Hf2TaNbSe8, atomically thin sheet / MS2 (remark: doubtful: it includes the strain energy of another functional's geometry) / ΔE_mix vs. isostructural 2D HfTaSe4 and 2D HfNbSe4: -1.082 meV/atom